Task: estimate the r2SCAN+rVV10 result for charge-compensated Sr-doped tetragonal HfO<sub>2</sub> (P42/nmc) with Sr on 3.12% of cation sites and vacancies on 1.56% of O sites (Hf<sub>31</sub>SrO<sub>63</sub> SQS supercell, one configuration, matched to the polar phase's (001) plane at -3% biaxial strain, own lowest-energy orientation) (remark: the tetragonal cell is distorted, and is tetragonal only on average).
Answer: mean Born effective charge of Sr 2.62 e, mean Born effective charge of Hf 5.20 e and mean Born effective charge of O -2.60 e